Compound; Symmetry; Functional; Enthalpy of formation [eV per atom]
BCo3Zr5; P6_3/mcm; PBE; -0.3